Simulation summary

According to HSE06 without dispersion (on r²SCAN+rVV10's structures), NbPdTe5 (Cmcm, no. 63) (scheme: MBD-FI, parts: layers) has a HSE06 exfoliation energy without dispersion correction of 3.7 meV/Å². At the HSE06 without dispersion (on r²SCAN+rVV10's structures) level, B9C2N9 (Cm) (scheme: MBD, parts: layers) shows a HSE06 exfoliation energy without dispersion correction of -3.7 meV/Å². At the HSE06 without dispersion (on r²SCAN+rVV10's structures) level, VTeO4F (P21) (scheme: MBD-FI, parts: layers) shows a HSE06 exfoliation energy without dispersion correction of 3.9 meV/Å². According to HSE06 without dispersion (on r²SCAN+rVV10's structures), TaHS2 (P-62c, no. 190) (scheme: MBD-FI, parts: layers) has a HSE06 exfoliation energy without dispersion correction of -2.8 meV/Å². At the HSE06 without dispersion (on r²SCAN+rVV10's structures) level, boehmite (AlO(OH)) (Cmc21, no. 36) (scheme: MBD-FI, parts: layers) shows a HSE06 exfoliation energy without dispersion correction of 32.8 meV/Å². According to HSE06 without dispersion (on r²SCAN+D4's structures), ZrPo2 (P-3m1, no. 164) (scheme: MBD-FI, parts: layers) has a HSE06 exfoliation energy without dispersion correction of 2.5 meV/Å². At the HSE06 without dispersion (on r²SCAN+D4's structures) level, monoclinic MoTe2 (scheme: MBD-FI, parts: layers) shows a HSE06 exfoliation energy without dispersion correction of -0.8 meV/Å². At the HSE06 without dispersion (on r²SCAN+rVV10's structures) level, Cs5H4 (P-3m1, no. 164) (scheme: MBD-FI, parts: layers) shows a HSE06 exfoliation energy without dispersion correction of 19.8 meV/Å². According to the tool for HSE06 with many-body dispersion, Ge2As2Te5 (P-3m1, no. 164) (scheme: MBD-FI, parts: layers) has a HSE06 exfoliation energy without dispersion correction of -3.2 meV/Å². At the HSE06 without dispersion (on r²SCAN+rVV10's structures) level, PbSbTeSeI (P321, no. 150) (scheme: MBD-FI, parts: layers) shows a HSE06 exfoliation energy without dispersion correction of -0.7 meV/Å². At the HSE06 without dispersion (on r²SCAN+rVV10's structures) level, LiVO2(OH)2 (P1, no. 1) (scheme: MBD-FI, parts: layers) shows a HSE06 exfoliation energy without dispersion correction of 23.0 meV/Å². According to HSE06 without dispersion (on r²SCAN+U+rVV10's structures), Co2O3 (C2/c) (scheme: MBD-FI, parts: layers) has a HSE06 exfoliation energy without dispersion correction of -5.8 meV/Å². At the HSE06 without dispersion (on r²SCAN+U+rVV10's structures) level, Mn7(As3O6)2(OH)8 (R-3, no. 148) (scheme: MBD-FI, parts: layers) shows a HSE06 exfoliation energy without dispersion correction of -2.9 meV/Å². According to HSE06 without dispersion (on r²SCAN+rVV10's structures), ScSbO3 (R-3, no. 148) (scheme: MBD-FI, parts: layers) has a HSE06 exfoliation energy without dispersion correction of -2.9 meV/Å². At the the tool for HSE06 with many-body dispersion level, 3R-NbS2 (R3m) (scheme: MBD-FI, parts: layers) shows a HSE06 exfoliation energy without dispersion correction of -4.1 meV/Å². According to HSE06 without dispersion (on r²SCAN+rVV10's structures), CaAu(BF4)F6 (P3, no. 143) (scheme: MBD-FI, parts: layers) has a HSE06 exfoliation energy without dispersion correction of -1.5 meV/Å². According to HSE06 without dispersion (on r²SCAN+rVV10's structures), NiGa2Se4 (P-3m1, no. 164) (scheme: MBD-FI, parts: layers) has a HSE06 exfoliation energy without dispersion correction of -1.6 meV/Å². According to the tool for HSE06 with many-body dispersion, TaSeBr (C2/m, no. 12) (scheme: MBD-FI, parts: layers) has a HSE06 exfoliation energy without dispersion correction of -3.3 meV/Å². At the HSE06 without dispersion (on r²SCAN+rVV10's structures) level, MgSnO2(OH)2 (C2/m, no. 12) (scheme: MBD-FI, parts: layers) shows a HSE06 exfoliation energy without dispersion correction of 45.0 meV/Å². At the HSE06 without dispersion (on r²SCAN+D4's structures) level, H2BPO5 (P1, no. 1) (scheme: MBD, parts: layers) shows a HSE06 exfoliation energy without dispersion correction of 32.4 meV/Å². At the the tool for HSE06 with many-body dispersion level, 1T-GeS2 (scheme: MBD-FI, parts: layers) shows a HSE06 exfoliation energy without dispersion correction of -4.5 meV/Å². According to HSE06 without dispersion (on r²SCAN+D4's structures), Hf2GeTe2 (P-3c1, no. 165) (scheme: MBD-FI, parts: layers) has a HSE06 exfoliation energy without dispersion correction of 0.5 meV/Å². At the HSE06 without dispersion (on r²SCAN+rVV10's structures) level, Sn3Sb2Te3 (R3m, no. 160) (scheme: MBD-FI, parts: layers) shows a HSE06 exfoliation energy without dispersion correction of 15.5 meV/Å². At the HSE06 without dispersion (on r²SCAN+D4's structures) level, B2TeO6 (P-1) (scheme: MBD, parts: layers) shows a HSE06 exfoliation energy without dispersion correction of -2.0 meV/Å².